Computed values

1. monoclinic V$_{2}$CaSrO$_{7}$ (C2): PBEsol formation energy -2.83 eV/atom